amorphous InGaZnO4 of low density (5.53 g/cm³), O atom (bonded to 1 In, 1 Ga and 2 Zn at 1.89 to 2.42 Å), defect-free, quenched sample 1; HSE06 on r2SCAN geometries (remark: such values missed their lab check; a learned potential made the glass); ¹⁷O C_Q -3.23 MHz